DFT results

With DFT (r2SCAN), we obtain for an O atom (of a hydroxyl; neighbours Ga at 1.84 Å (which has 4 O), Zn at 2.00 Å (4 O); H at 0.982 Å; 0.98 Å from the defect) at interstitial H (charge +1; as a hydroxyl; nearest metals Ga at 2.3 Å, Zn at 2.6 Å, Zn at 2.8 Å, Ga at 3.3 Å and In at 3.5 Å) in amorphous InGaZnO4 of low density (5.24 g/cm³) (remark: such values missed their lab check; a learned potential made the glass) a ¹⁷O QCC (C_Q) of 7.55 MHz and an electric field gradient asymmetry parameter of 0.51.